{"formula": "orthorhombic Ir₂Pt", "sg": "Cmcm, orthorhombic", "case": "zinc atom occupying a platinum lattice site, 1-in-12 replacement", "xc": "DFT (r2SCAN)", "energy of substitution [eV]": -0.65}
{"formula": "B20 PdAl", "case": "tungsten atom occupying a palladium lattice site, 1-in-16 replacement", "xc": "WC", "remark": "doubtful: it includes the strain energy of another functional's geometry", "energy of substitution [eV]": 3.39}
{"formula": "CsCl-type RhIn", "sg": "Pm-3m", "case": "Cd substituting for In, 1 in 16", "xc": "DFT (r2SCAN)", "energy of substitution [eV]": 0.21}
{"formula": "Sr3ZnPtO6", "sg": "R-3c", "case": "Rh substituting for Pt, 1 in 4", "xc": "DFT (PBEsol)", "energy of substitution [eV]": -0.15}
{"formula": "monoclinic Y2O3", "sg": "C2/m", "case": "Ba substituting for Y (site 2 of 3), 1 in 12", "xc": "DFT (PBEsol)", "energy of substitution [eV]": 5.13}
{"formula": "W2MoN3", "sg": "P-6m2", "case": "S substituting for N (next to 6 W), 1 in 12", "xc": "AM05", "remark": "doubtful: it includes the strain energy of another functional's geometry", "energy of substitution [eV]": 2.53}
{"formula": "rhombohedral Sn₃Ge₃Si₈", "sg": "R3m, rhombohedral", "case": "arsenic atom occupying a germanium lattice site (site 3 of 3), 1-in-9 replacement", "xc": "r²SCAN+rVV10", "energy of substitution [eV]": 0.58}
{"formula": "hexagonal Pb₇F₁₂Br₂", "sg": "P-6, hexagonal", "case": "tin atom occupying a lead lattice site (4-fold site), 1-in-14 replacement", "xc": "PET-MAD-S 1.6 (machine-learned potential)", "energy of substitution [eV]": 0.54}
{"formula": "tetragonal La₉AlSn₂", "sg": "P4/mmm, tetragonal", "case": "lead atom occupying a tin lattice site, 1-in-4 replacement", "xc": "MACE-MPA-0 (machine-learned potential)", "energy of substitution [eV]": 0.41}
{"formula": "cubic LaYOs₄", "sg": "F-43m, cubic", "case": "zirconium atom occupying an yttrium lattice site, 1-in-4 replacement", "xc": "DFT (PBEsol)", "energy of substitution [eV]": 0.06}
{"formula": "rhombohedral V₂HfTa₂C₅", "sg": "R3m, rhombohedral", "case": "boron atom occupying a carbon lattice site (next to 3 Hf and 3 Ta), 1-in-20 replacement", "xc": "r²SCAN+SOC", "remark": "doubtful", "energy of substitution [eV]": 0.79}
{"formula": "YB4", "sg": "P4/mbm", "case": "Zr substituting for Y, 1 in 8", "xc": "hybrid DFT (HSE06)", "energy of substitution [eV]": 0.98}
{"formula": "hexagonal Pt₃B", "sg": "P6₃22, hexagonal", "case": "aluminum atom occupying a boron lattice site, 1-in-6 replacement", "xc": "DFT (PBEsol)", "remark": "doubtful", "energy of substitution [eV]": 1.41}
{"formula": "orthorhombic In₄GaAlAs₆", "sg": "C222, orthorhombic", "case": "cadmium atom occupying an indium lattice site (site 1 of 2), 1-in-8 replacement", "xc": "hybrid DFT (HSE06)", "remark": "doubtful: it includes the strain energy of another functional's geometry", "energy of substitution [eV]": 1.15}
{"formula": "orthorhombic Cr₃C₂", "sg": "Cmcm, orthorhombic", "case": "nitrogen atom occupying a carbon lattice site (6-fold site), 1-in-12 replacement", "xc": "BEEF-vdW", "remark": "doubtful: it includes the strain energy of another functional's geometry", "energy of substitution [eV]": -0.65}
{"formula": "trigonal ordered In₀.₂₅Al₀.₇₅P₀.₅As₀.₅", "sg": "P3m1, trigonal", "case": "sulfur atom occupying a phosphorus lattice site (next to 1 Al and 3 In), 1-in-18 replacement", "xc": "DFT (PBEsol)", "energy of substitution [eV]": 0.08}